Q: What does hybrid DFT (HSE06) give for a Ge-site vacancy in alpha-quartz GeO$_{2}$ (spin magnetic moments of 0 and 1 μB in charge states -2 and -3, respectively, metastable in charge state -2) (remark: a lower electronic state was found; one charge is never the lowest (negative U); an unsure charge correction; such values missed their lab check)?
A: The E(q = -2, R$_{eq}$ of q = -3) − E(q = -2, R$_{eq}$ of q = -2) is 4.50 eV.

Task: estimate the hybrid DFT (HSE06) result for a pair made of a B substitutional on Si and a Cu interstitial in quartz (SiO$_{2}$) in P3$_{2}$21 (spin magnetic moments of 1 and 0 μB in charge states -1 and -2, respectively, metastable in charge state -2) (remark: one charge is never the lowest (negative U); such values missed their lab check).
Answer: E(q = -1, R$_{eq}$ of q = -2) − E(q = -1, R$_{eq}$ of q = -1) 1.44 eV, Huang–Rhys S of the final charge state -1 after a vertical transition at the geometry of charge state -2 33, ħΩ (charge -1, -1/-2 configuration coordinate) 36 meV, E(q = -2, R$_{eq}$ of q = -1) − E(q = -2, R$_{eq}$ of q = -2) 1.57 eV, Huang–Rhys S of the final charge state -2 after a vertical transition at the geometry of charge state -1 33 and ħΩ (charge -2, -1/-2 configuration coordinate) 40 meV

Task: estimate the DFT (r2SCAN) result for F on O's site next to a vacancy of O in alpha-Al2O3 in R-3c (net spin 0 μB at charge +3 and 1 μB at charge +2, in a metastable form at charge +2) (remark: the pair isn't bound at some charges; such values missed their lab check).
Answer: E(q = +3, R$_{eq}$ of q = +2) − E(q = +3, R$_{eq}$ of q = +3) 1.70 eV, Huang–Rhys S of the final charge state +3 after a vertical transition at the geometry of charge state +2 29, ħΩ (charge +3, +3/+2 configuration coordinate) 51 meV, E(q = +2, R$_{eq}$ of q = +3) − E(q = +2, R$_{eq}$ of q = +2) 1.67 eV, Huang–Rhys S of the final charge state +2 after a vertical transition at the geometry of charge state +3 29 and ħΩ (charge +2, +3/+2 configuration coordinate) 50 meV

Task: estimate the DFT (r2SCAN) result for a N substitutional on O in bixbyite In$_{2}$O$_{3}$ (total magnetic moment 2 μB for q = +3 and 1 μB for q = +2) (remark: from an extrapolated curve; such values missed their lab check).
Answer: E(q = +2, R$_{eq}$ of q = +3) − E(q = +2, R$_{eq}$ of q = +2) 1.23 eV and Huang–Rhys S of the final charge state +2 after a vertical transition at the geometry of charge state +3 41